We ran HSE06 on the ThCu2P2 (11-20) surface [P-3m1] (7.9-Å-thick slab) and found that its surface energy per unit area is 1.1 J m-2.
When a neutral Cr vacancy (site 2 of 2) in Cr3Mn3O8 [C2/m] (28-atom cell) is calculated with r2SCAN+rVV10 (remark: not the ground state), the computed occupied-unoccupied gap is 0.000 eV.
We ran PET-OMat-S (machine-learned potential) on BaCa3Zn4Sn4 [C2/m] and found that its Debye temperature from elastic constants is 254.4 K.
We ran PET-OMat-S (machine-learned potential) on Ti2AgAl3 [Cmmm] (remark: without LO-TO splitting) and found that its maximum zone-center phonon frequency (no LO-TO splitting) is 328 cm⁻¹.